Calculated properties

BEEF-vdW gives MoTiSi3C5 (P3m1, no. 156) a N(E) within ~0.4 eV of E_F of 0.342 states/eV per atom.

DFT-HSE06 gives neutral W on the Ta site (W_Ta) in Mo4W2Ta (I4mm, no. 107) (35-site supercell) a N(E) within ~0.4 eV of E_F of 0.348 states/eV per atom.

r²SCAN+SOC predicts that neutral Si on the Sb site (Si_Sb) (site 1 of 2) in La8SiSb5 (I-4, no. 82) (28-site supercell) (remark: doubtful: the average over energy may be far from the value at the Fermi level itself, and can even change the other way) has a N(E) within ~0.4 eV of E_F of 0.858 states/eV per atom.

r²SCAN+SOC predicts that a neutral C vacancy (next to 3 Hf and 3 Ta) in Hf3Ta4NbC8 (P2/m) (32-atom cell) has a N(E) within ~0.4 eV of E_F of 0.294 states/eV per atom.

r²SCAN+SOC predicts that a Pt dopant on a Pd site (Pt_Pd) in PdSr2 (I4/mmm, no. 139) (1/9 substitution) has a N(E) within ~0.4 eV of E_F of 0.588 states/eV per atom.

DFT (LDA) predicts that a Co dopant on an Au site (Co_Au) in A15 AuTi3 (25% Co-doped) has a N(E) within ~0.4 eV of E_F of 1.234 states/eV per atom.

DFT-r2SCAN gives a neutral Sb vacancy (V_Sb) (next to 2 Fe and 8 Ti) in FeTi10Sb5 (C2, no. 5) (32-site supercell) (remark: doubtful) a N(E) within ~0.4 eV of E_F of 0.955 states/eV per atom, a spin polarization P close to the Fermi level of -8.95 %, a total spin magnetic moment of the cell of 0.980 μ_B and a largest local spin magnetic moment μ_spin of 2.017 μ_B.

HISS predicts that ZnNiRhHf (I-4m2, no. 119) has a N(E) within ~0.4 eV of E_F of 0.269 states/eV per atom.